Computed values

We ran r²SCAN on VBeCsS₃ (P2₁/m) (remark: the magnetic order is undecided) and found that its maximum on-site magnetic moment is 1.72 μ_B, its net magnetization is 0.17 T and its E(lowest non-FM order) − E(FM) is 0.0 meV per magnetic atom.
We ran r²SCAN on MoBa₂N₂ (P6₃/m) (remark: the magnetic order is undecided) and found that its maximum on-site magnetic moment is 0.03 μ_B, its net magnetization is 0.02 T and its magnitude of the spin polarization at the Fermi level is 65 %.
We ran r²SCAN+rVV10 on Cu₂P₂O₇ (P1̄) and found that its maximum on-site magnetic moment is 0.71 μ_B, its net magnetization is 0.00 T and its E(lowest non-FM order) − E(FM) is -15 meV per magnetic atom.
We ran r²SCAN on Mg3RuO5 (P21/m) and found that its maximum on-site magnetic moment is 0.99 μ_B, its net magnetization is 0.00 T and its magnitude of the spin polarization at the Fermi level is 0.00 %.
We ran r²SCAN on Fe₁₀Ni₇O₂₄ (C2/m) and found that its maximum on-site magnetic moment is 3.69 μ_B and its E(lowest non-FM order) − E(FM) is -261 meV per magnetic atom.
We ran r²SCAN+rVV10 on IrO₃F (P2₁/c) (remark: the magnetic order is undecided) and found that its maximum on-site magnetic moment is 0.56 μ_B, its net magnetization is 0.05 T, its magnitude of the spin polarization at the Fermi level is 25 % and its E(lowest non-FM order) − E(FM) is -10 meV per magnetic atom.
When CuFeAsI (C2/m) is calculated with r²SCAN+rVV10, the maximum on-site magnetic moment is 2.83 μ_B, the net magnetization is 0.00 T and the magnitude of the spin polarization at the Fermi level is 0.00 %.
When CrH₂ (I4/mmm) is calculated with r²SCAN, the maximum on-site magnetic moment is 2.45 μ_B, the net magnetization is 0.00 T, the magnitude of the spin polarization at the Fermi level is 0.00 % and the E(lowest non-FM order) − E(FM) is -9 meV per magnetic atom.
We ran r²SCAN+rVV10 on K16LiMgV8Mn6H48 (Fm-3m) and found that its maximum on-site magnetic moment is 3.56 μ_B, its net magnetization is 0.50 T, its magnitude of the spin polarization at the Fermi level is 100 % and its E(lowest non-FM order) − E(FM) is -33 meV per magnetic atom.
When In₂CoTe₄ (Cm) is calculated with r²SCAN (remark: the magnetic order is undecided), the maximum on-site magnetic moment is 2.33 μ_B, the net magnetization is 0.05 T and the E(lowest non-FM order) − E(FM) is -108 meV per magnetic atom.
We ran r²SCAN on RhCo₃Si₂ (Pmn2₁) (remark: the magnetic order is undecided) and found that its maximum on-site magnetic moment is 1.27 μ_B, its net magnetization is 0.52 T, its magnitude of the spin polarization at the Fermi level is 29 % and its E(lowest non-FM order) − E(FM) is 1 meV per magnetic atom.
We ran r²SCAN+U+rVV10 on VYI₅ (C2/m) (remark: the magnetic order is undecided) and found that its maximum on-site magnetic moment is 2.68 μ_B, its net magnetization is 0.13 T and its E(lowest non-FM order) − E(FM) is 0.0 meV per magnetic atom.
When FeRbSiO₄ (P6₃) is calculated with r²SCAN+U, the maximum on-site magnetic moment is 3.82 μ_B, the net magnetization is 0.00 T and the E(lowest non-FM order) − E(FM) is -9 meV per magnetic atom.
When RuTiO₄ (I4₁md) is calculated with r²SCAN+U, the maximum on-site magnetic moment is 0.97 μ_B, the net magnetization is 0.00 T, the magnitude of the spin polarization at the Fermi level is 0.00 % and the E(lowest non-FM order) − E(FM) is -137 meV per magnetic atom.
When BiRuO4 (C2) is calculated with r²SCAN+rVV10, the maximum on-site magnetic moment is 1.33 μ_B, the net magnetization is 0.00 T and the E(lowest non-FM order) − E(FM) is -107 meV per magnetic atom.
When PdV₃Sb₃ (C2/m) is calculated with r²SCAN+rVV10, the maximum on-site magnetic moment is 2.07 μ_B, the net magnetization is 0.18 T and the magnitude of the spin polarization at the Fermi level is 4 %.
We ran r²SCAN+U on CuMg2NiO4 (Imma) and found that its maximum on-site magnetic moment is 1.69 μ_B, its net magnetization is 0.47 T and its E(lowest non-FM order) − E(FM) is 2 meV per magnetic atom.
When Fe₂Ho₂Ge₂N (C2/m) is calculated with r²SCAN (remark: 4f moments left out), the maximum on-site magnetic moment is 2.58 μ_B, the net magnetization is 0.00 T, the magnitude of the spin polarization at the Fermi level is 0.00 % and the E(lowest non-FM order) − E(FM) is -11 meV per magnetic atom.
We ran r²SCANh on Ru₂MnCrBa₂H₁₂ (Pc) (remark: the magnetic order is undecided) and found that its maximum on-site magnetic moment is 3.80 μ_B, its net magnetization is 0.00 T and its E(lowest non-FM order) − E(FM) is -28 meV per magnetic atom.
We ran r²SCAN+U+rVV10 on SnFeSe₂O₆ (P1̄) and found that its maximum on-site magnetic moment is 3.92 μ_B and its E(lowest non-FM order) − E(FM) is -130 meV per magnetic atom.
We ran r²SCAN+U+rVV10 on Ir₂CuO₆ (P4₂/mnm) and found that its maximum on-site magnetic moment is 0.74 μ_B, its net magnetization is 0.00 T, its magnitude of the spin polarization at the Fermi level is 0.00 % and its E(lowest non-FM order) − E(FM) is -22 meV per magnetic atom.
We ran r²SCAN on La3MnBi5 (P63/mcm) and found that its maximum on-site magnetic moment is 4.19 μ_B, its net magnetization is 0.16 T, its magnitude of the spin polarization at the Fermi level is 29 % and its E(lowest non-FM order) − E(FM) is 63 meV per magnetic atom.
We ran r²SCAN on Co₃Ta₂Si (P6₃/mmc) (remark: the magnetic order is undecided) and found that its maximum on-site magnetic moment is 0.08 μ_B, its net magnetization is 0.06 T, its magnitude of the spin polarization at the Fermi level is 12 % and its E(lowest non-FM order) − E(FM) is 0.0 meV per magnetic atom.
We ran r²SCAN on TiAg5Hg (P4/nmm) (remark: the magnetic order is undecided) and found that its maximum on-site magnetic moment is 1.09 μ_B, its net magnetization is 0.02 T, its magnitude of the spin polarization at the Fermi level is 4 % and its E(lowest non-FM order) − E(FM) is 0.0 meV per magnetic atom.